1. CH3CH2OH on Cl/Ru(0001) at an Cl precoverage of 5.9 atoms/nm², slab area 1.02 × 10⁻¹⁴ cm² per cell: RPBE//rev-vdW-DF2 (remark: the same calculation in rev-vdW-DF2 missed its lab check on clean surfaces) adsorption energy ΔE_ads (exothermic negative) -0.18 eV, change in adsorption energy relative to the clean surface (positive = weaker binding) -0.16 eV